First-principles data

According to r2SCAN with HSE06 band edges, an Er dopant on a Zn site (ErZn) in sphalerite (ZnS) (in the growth that favours it most, with chemical potentials relative to the elements of -2.94 eV for Er and 0 eV for Zn) (remark: the guest's 4f shell is frozen; not checked against measurements) has an E_form at the VBM (q = +1) of -0.56 eV, an E_form at the VBM (q = -1) of 6.25 eV and a defect formation energy with EF halfway between the VBM and CBM of 1.13 eV.

According to r2SCAN with HSE06 band edges, a Gd dopant on a Ti site (GdTi) in cubic SrTiO3 in Pm-3m, No. 221 (in the growth that favours it most, with chemical potentials relative to the elements of -7.72 eV for Gd and -8.87 eV for Ti) (remark: the guest's 4f shell is frozen; not checked against measurements) has an E_form at the VBM (q = +1) of 2.30 eV, an E_form at the VBM (q = -1) of 3.43 eV and a defect formation energy with EF halfway between the VBM and CBM of 1.77 eV.

At the r2SCAN+rVV10 with HSE06 band edges level, an Y dopant on an Al site (YAl) in cubic ordered AlSb0.75As0.25 in P-43m, No. 215 (an ordered alloy, in the growth that favours it most, with chemical potentials relative to the elements of -2.46 eV for Y and 0 eV for Al) (remark: not converged with the cell's size; not checked against measurements) shows an E_form at the VBM (q = +1) of 2.33 eV.

According to r2SCAN with HSE06 band edges, interstitial Pt in HfZrO4 in P21 (an ordered alloy, in the growth that favours it most, with chemical potentials relative to the elements of 0 eV for Pt) (remark: a lower state may be missing; not checked against measurements) has an E_form at the VBM (q = +3) of -0.83 eV, an E_form at the VBM (q = +2) of 0.56 eV, an E_form at the VBM (q = +1) of 3.73 eV, an E_form at the VBM (q = 0) of 6.37 eV, an E_form at the VBM (q = -1) of 10.67 eV and an E_form at the VBM (q = -4) of 23.70 eV.

At the r2SCAN with HSE06 band edges level, an As dopant on a Se site (AsSe) in cubic ordered Mg0.125Zn0.875Se in F-43m, No. 216 (an ordered alloy, on the 16e site with 4 Zn neighbours at a mean 2.47 Å, in the growth that favours it most, with chemical potentials relative to the elements of -0.22 eV for As and -1.48 eV for Se) (remark: the defect may not keep this charge in a larger cell; not checked against measurements) shows an E_form at the VBM (q = +2) of 0.98 eV.

At the HSE06 level, an As dopant on an O site (AsO) in rhombohedral ordered PbZr0.5Ti0.5O3 in R3m, No. 160 (on the 9b site with 1 Zr + 1 Ti + 1 Pb neighbours at a mean 2.19 Å, with the pure elements as reservoirs) (remark: an unsure finite-size correction; not checked against measurements) shows an E_form at the VBM (q = +7) of -6.71 eV.

At the r2SCAN with HSE06 band edges level, a Se dopant on an O site (SeO) in rhombohedral YOF in R-3m, No. 166 (in the growth that favours it most, with chemical potentials relative to the elements of 0 eV for Se and -2.71 eV for O) (remark: not checked against measurements) shows an E_form at the VBM (q = +2) of -0.52 eV, an E_form at the VBM (q = +1) of 1.77 eV, an E_form at the VBM (q = 0) of 3.41 eV, an E_form at the VBM (q = -1) of 9.31 eV, an E_form at the VBM (q = -2) of 15.40 eV and an E_form at the VBM (q = -3) of 21.80 eV.

At the r2SCAN with HSE06 band edges level, a P interstitial defect (P_{i}) in cubic ordered AlSb0.125As0.875 in F-43m, No. 216 (an ordered alloy, in the growth that favours it most, with chemical potentials relative to the elements of -0.95 eV for P) (remark: a lower state may be missing; the guest may have taken a host atom's site; an unsure finite-size correction; not checked against measurements) shows an E_form at the VBM (q = +3) of 2.87 eV.

According to r2SCAN+rVV10 with HSE06 band edges, an Ar interstitial defect (Ar_{i}) in cubic ordered InAs0.25P0.75 in P-43m, No. 215 (an ordered alloy, in the growth that favours it most, with chemical potentials relative to the elements of 0 eV for Ar) (remark: a lower state may be missing; not checked against measurements) has an E_form at the VBM (q = +2) of 3.00 eV, an E_form at the VBM (q = +1) of 3.66 eV, an E_form at the VBM (q = 0) of 3.49 eV and a defect formation energy with EF halfway between the VBM and CBM of 3.49 eV.

According to r2SCAN with HSE06 band edges, a Ge dopant on a Se site (GeSe) in zinc blende ZnSe in F-43m, No. 216 (in the growth that favours it most, with chemical potentials relative to the elements of 0 eV for Ge and -1.7 eV for Se) (remark: not checked against measurements) has an E_form at the VBM (q = +3) of 1.26 eV.

According to HSE06, a Rh dopant on a W site (RhW) in monoclinic WO3 in P21/c, No. 14 (with the pure elements as reservoirs) (remark: a hybrid suits this metal reservoir poorly; not checked against measurements) has an E_form at the VBM (q = -2) of 11.65 eV and an E_form at the VBM (q = -3) of 13.44 eV.

At the HSE06 level, a Sc dopant on a Hf site (ScHf) in tetragonal HfO2 (with the pure elements as reservoirs) (remark: a hybrid suits this metal reservoir poorly; not checked against measurements) shows an E_form at the VBM (q = +1) of 0.61 eV.

At the HSE06 level, Ca on B's site in zinc-blende BP in F-43m (with the pure elements as reservoirs) (remark: not converged with the cell's size; not checked against measurements) shows an E_form at the VBM (q = +1) of 5.08 eV.

According to r2SCAN with HSE06 band edges, a Co dopant on a Li site (CoLi) in ferroelectric LiTaO3 (in the growth that favours it most, with chemical potentials relative to the elements of 0 eV for Co and -2.55 eV for Li) (remark: an unsure finite-size correction; not checked against measurements) has an E_form at the VBM (q = +5) of -8.46 eV.

At the r2SCAN with HSE06 band edges level, an As dopant on an Y site (AsY) in YAG (Y3Al5O12) in Ia-3d, No. 230 (in the growth that favours it most, with chemical potentials relative to the elements of 0 eV for As and -6.7 eV for Y) (remark: not checked against measurements) shows an E_form at the VBM (q = -1) of 7.07 eV and an E_form at the VBM (q = -2) of 11.84 eV.

At the r2SCAN+rVV10 with HSE06 band edges level, a Cr dopant on a Zn site (CrZn) in tetragonal ordered Mg0.5Zn0.5Se in P-4m2, No. 115 (an ordered alloy, in the growth that favours it most, with chemical potentials relative to the elements of 0 eV for Cr and -0.18 eV for Zn) (remark: not checked against measurements) shows an E_form at the VBM (q = +2) of -0.24 eV, an E_form at the VBM (q = +1) of -0.12 eV, an E_form at the VBM (q = 0) of 0.97 eV, an E_form at the VBM (q = -1) of 3.31 eV and a defect formation energy with EF halfway between the VBM and CBM of 0.97 eV.